| Compound | Space group | System | Method | Remark | Result |
|---|---|---|---|---|---|
| amorphous ternary oxide containing indium and gallium in a mole ratio of 3 to 1 | - | O atom (neighbours Ga at 1.86 Å (which has 4 O), In at 2.23 Å (5 O), In at 2.26 Å (6 O), In at 2.59 Å (6 O); 2.4 Å from the defect) at an O vacancy (charge +2; the missing O was bonded to 3 In and 1 Ga; nearest metals In at 1.9 Å, In at 2.2 Å, Ga at 2.4 Å, In at 2.6 Å and In at 3.3 Å) | LAK on r2SCAN geometries | such values missed their lab check; a learned potential made the glass; the sign means little, as η is near 1 | ¹⁷O C_Q 3.06 MHz; quadrupolar asymmetry parameter η_Q 0.93 |
| a-La2O3-coated a-HfO2 | - | O atom (bonded to 3 La at 2.26 to 2.56 Å; 2.4 Å from the defect's centre; 5.3 Å into the amorphous La2O3 from the interface) at an O vacancy (charge +1; spin moment 1 μB; 3.5 Å into the amorphous La2O3 from the interface) in a stack | r2SCAN ΔSCF on HSE06 geometries | atoms' shifts narrowly missed their lab check; one small model of the interface; the mean of any spin-split line | O 1s chemical shift from the average binding energy in the bulk-like region of the amorphous La2O3 in the absence of the defect -0.26 eV |
| cubic BN | - | lanthanum on the boron site (La_B), net charge +2 e | r2SCAN meta-GGA | - | on-site force constant of La along the softest direction 31.4 eV/Å²; intermediate principal on-site spring constant k_mid of lanthanum 31.4 eV/Å²; on-site spring constant k_max of lanthanum in the direction of greatest stiffness 64.3 eV/Å² |
| fluorite CaF2 | - | potassium at an interstitial site (K_i), lowest-energy state along the hop path | HSE06 hybrid DFT | not checked against measurements | defect relaxation volume in charge state +1 at E_F = E_VBM 21.5 Å³; relaxation volume (charge state +1, electron reservoir at the CBM) 33.7 Å³ |
| a-TiSi2O6 | - | one H2O molecule, at one cell's bottleneck, in a ring of 3 Ti, 6 Si and 9 O atoms, centred 2.05 Å from the nearest atom of the undisturbed glass, closest contact H to O 1.85 Å | rev-vdW-DF2 on r2SCAN+rVV10 geometries | not checked against measurements; a learned potential made the glass; bonds of the glass change; a lower path may be missing | bottleneck energy of the easiest permeation path through the glass, relative to the permeant in vacuum 0.36 eV; E_TS − E_min for diffusion (TS: highest point of the easiest path through the glass, min: lowest-energy site) 1.74 eV |
| hydrogenated amorphous silicon carbide (a-SiC:H, 42 at.% H, Si40C44H60 cell) | - | reaction Si-CH3 + CH3OH → Si-OCH3 + CH4 of one molecule with one Si-CH3 bond, mean of representative bonds, n = 3 | rev-vdW-DF2 on r2SCAN+rVV10 geometries | the same calculation in r2SCAN+rVV10 missed its lab check on reaction energies; the glass is a bond-switching model | overall reaction energy from the separated molecule and glass to the reacted glass and gaseous by-product (negative if exothermic) -1.16 eV |
| amorphous In-Ga-Zn oxide (In:Ga:Zn = 4:1:1) | - | O atom (bonded to 3 In; to 4 In without the defect; 2.81 Å from the defect) at interstitial H (charge -1; as a hydroxyl; nearest metals Ga at 2.4 Å, In at 2.7 Å, In at 2.7 Å, In at 2.9 Å and In at 3.1 Å) | r2SCAN meta-GGA | such values missed their lab check; a learned potential made the glass; metals trap two of the electrons, and in HSE06 such forms are almost never as stable as charge +1; includes a lasting rearrangement of the glass | ¹⁷O C_Q -2.60 MHz; quadrupolar asymmetry parameter η_Q 0.86 |
| bare α-Al2O3(1-102) | - | ordered monolayer of the alcohol C8H18O (R-OH → RO* + H*, R = octyl, H* on a surface anion), 4.11 molecules per nm², 1 per cell | optB88-vdW on rev-vdW-DF2 geometries | not checked against measurements | ΔE_rxn per molecule (vs uncoated surface + gas, negative if favourable) -2.76 eV |
| gaseous Fe(CO)3(CNMe) | - | name: tricarbonyl(methyl isocyanide)iron | binary-encounter-Bethe (BEB) theory on G0W0 levels//ωB97X-D3(BJ) | not checked against measurements; a ground state's spin is unsure | total electron-impact ionization cross section at 50 eV 18.2 Å²; total electron-impact ionization cross section at 70 eV 20.1 Å²; total electron-impact ionization cross section at 100 eV 20.5 Å²; total electron-impact ionization cross section at 200 eV 17.6 Å²; total electron-impact ionization cross section at 500 eV 11.1 Å²; total electron-impact ionization cross section at 1000 eV 6.97 Å² |
| hydroxyl-terminated monoclinic HfO2(-111) with 2.3 terminal and 2.3 bridged OH per nm² | - | band of the O-H stretch of OH bonded to two Hf (one mode per cell) at the reacting site after the step O-H* + RuCp2 → O-Ru(C5H5)* + CpH, cell area 1.3 nm² | r2SCAN+rVV10 | such values missed their lab check in r2SCAN+rVV10; the product may have lower forms | harmonic wavenumber 3754 cm⁻¹; 0→1 transition wavenumber (Morse oscillator estimate) 3563 cm⁻¹; harmonic wavenumber ν̃ of the deuterated analogue (D instead of H) 2732 cm⁻¹ |
| clean Ta(110) | - | N atom (in NH2; bonded to 2 H, and to 3 Ta of the surface) of the adsorbed product of the step NH3 → NH2* + H* (NH3 dissociates at a bond to H), 0.81 nm⁻² coverage | PBEsol ΔSCF on r2SCAN+rVV10 geometries | the product may have lower forms | E_B(N 1s) (E_F = 0, calibrated to one experimental line) 398.65 eV |
| bixbyite In2O3 | Ia-3 | C on O's site next to F on O's site, charge -1, C1 symmetry | HSE06 at r2SCAN's lattice | - | average distance between the defect C atom and 4 neighboring In atoms 2.128 Å; average distance between the defect F atom and 2 neighboring In atoms 2.210 Å |